First-principles data

Ca$_{4}$TeSeF$_{4}$ (Cmmm), +2% biaxial strain in the (001) plane by PBEsol → energy relative to the unstrained structure 4.557 meV atom⁻¹, ⟨σ$_{∥}$⟩ (tension positive) 1.969 GPa
Ir$_{2}$CuZn$_{5}$ (I4/mmm) by r²SCAN → mass density 12.10 g/cm3, average nearest-neighbor distance 2.652 Å, cell length a 5.346 Å, lattice parameter c 7.439 Å, average distance from the Ir site to its 12 nearest neighbors 2.659 Å